* WNbS4 (P-6m2), with the lattice vectors of NbWSe4: optB86b-vdW calculated band gap 0.00 eV
* TiBiFe2O6 (R3): r²SCAN+rVV10 (remark: not the ground state) calculated band gap 0.00 eV
* Hf2TaNbN4 (P2/m), at 8 GPa: PBEsol calculated band gap 0.00 eV
* Zn2SeTe (P3m1), at a pressure of 6 GPa: HSE06@PBE calculated band gap 1.56 eV; vs expt.: ZnSe0.5Te0.5 (alloy, F-43m) at ambient pressure: band gap = 2.12 eV
* ScB2N3 (C2/m): r²SCAN+rVV10 calculated band gap 0.00 eV
* CdZnCl4 (C2/m): LDA calculated band gap 3.31 eV
* Mg2SiO4 (I4/mmm), at a pressure of 2.5 GPa: HSE06@PBE calculated band gap 5.36 eV; vs expt.: Mg2SiO4 (forsterite, Pnma) at ambient pressure: band gap = 8.4 eV (single crystal)
* AlGaIn2As4 (Pmm2), shear strain of +1.2% between the [100] and [001] directions: LDA calculated band gap 0.28 eV